{"compound": "bare alpha-Al2O3 (1-102)", "system": "O atom (in C5H7O2; bonded to C, and to Al of the surface; accepting an H bond from O; one of 2 alike) of reacted acetylacetone (enol) (split into C5H7O2 (on Al) and H (on O)), adsorbed at a surface density of 0.82 × 10¹⁴ per cm²", "method": "PBEsol ΔSCF on r2SCAN+rVV10 geometries", "remark": "other products may be lower", "O 1s binding energy (referenced to the vacuum level of the adsorbate-free surface, calibrated to one measured line) [eV]": 537.05, "O 1s core-level shift with respect to the substrate line [eV]": 0.93}
{"compound": "aluminium nitride (AlN)", "system": "complex of a substitutional C impurity at the N site and H at an interstitial site (C_N–H_i), charge +4, C1 symmetry, local vibrational mode: the 2nd highest of 4, a bend or wag of H across its bond to C", "method": "r²SCAN", "remark": "the structure may be metastable in r2SCAN", "harmonic wavenumber ν̃ [1/cm]": 1344, "harmonic frequency with ¹³C substituted for ¹²C at the defect C atom [1/cm]": 1341, "harmonic frequency ω with nitrogen-15 substituted for one nitrogen-14 atom at a distance of 1.50 Å from the defect's carbon [1/cm]": 1342}
{"compound": "low-density amorphous structure of InGaZnO4 at 4.75 grams per cubic centimetre", "system": "O atom (bonded to 1 In and 2 Ga; 3.42 Å from the defect) at an O vacancy (charge +2; the missing O was bonded to 1 In, 1 Ga and 2 Zn; nearest metals Zn at 1.9 Å, Ga at 2.2 Å, In at 2.6 Å, Zn at 2.7 Å and Zn at 3.0 Å)", "method": "HSE06 on r2SCAN geometries", "remark": "such values missed their lab check; a learned potential made the glass; includes a lasting rearrangement of the glass", "¹⁷O C_Q [MHz]": 6.12}
{"compound": "amorphous In-Zn oxide (In:Zn = 2:1)", "system": "O atom (bonded to 3 In and 1 Zn at 2.04 to 2.27 Å), defect-free, quenched sample 8", "method": "r²SCAN", "remark": "such values missed their lab check; a learned potential made the glass", "¹⁷O C_Q [MHz]": 2.23, "asymmetry parameter η of the electric field gradient tensor": 0.23}
{"compound": "Al(EtCp) adsorbed on Al/Ru-terminated RuAl(110)", "method": "RPBE//rev-vdW-DF2", "remark": "the same calculation in rev-vdW-DF2 missed its lab check", "adsorbate binding energy (negative = attractive) [eV]": -2.10, "ΔEf (vs. Al(s), CH4(g), H2(g)) [eV]": 6.61}
{"compound": "Zn on Hf's site near the interface of amorphous HfO2 on amorphous InGaZnO4", "system": "0.5 Å into the amorphous HfO2 from interface 2, at a site bonded to 8 O", "method": "HSE", "remark": "one site in one model", "total spin moment in charge state +1 [μB]": 1, "minimum bond length at the Zn atom (Zn–O bond), charge state +1 [Å]": 1.998, "IAO-based partial atomic charge on Zn at total charge +1 [e]": 1.52, "Hirshfeld spin moment of the O atom carrying the most spin, charge state +1 [μB]": 0.47}
{"compound": "indium monophosphide (InP)", "system": "substitutional Nb impurity at the In site (Nb_In), μ_tot(q = +2) = 0 μB, μ_tot(q = +1) = 1 μB", "method": "r²SCAN", "remark": "from an extrapolated curve; such barriers missed their lab check, and real ones can be far lower", "Eb,n (classical, CC diagram, q = +2 before capture) [eV]": 1.02}
{"compound": "amorphous Ga-Zn-O with Ga:Zn = 1:5", "system": "O atom (neighbours Ga at 1.86 Å (which has 4 O), Zn at 1.96 Å (4 O), Zn at 2.04 Å (4 O), Zn at 2.05 Å (2 O); 2.43 Å from the defect) at an O vacancy with one H 2.6 Å away (charge -1; as H on metal; the missing O was bonded to 1 Ga and 2 Zn; the metals nearest to the vacant site are Zn at 1.4 Å, Zn at 1.5 Å, Zn at 1.8 Å, Ga at 2.5 Å and Zn at 2.9 Å)", "method": "r²SCAN", "remark": "such values missed their lab check; a learned potential made the glass; it may ionize in a larger cell; metals trap two of the electrons, and in HSE06 such forms are almost never as stable as charge +1", "¹⁷O C_Q [MHz]": -2.57, "asymmetry parameter η of the electric field gradient tensor": 0.43}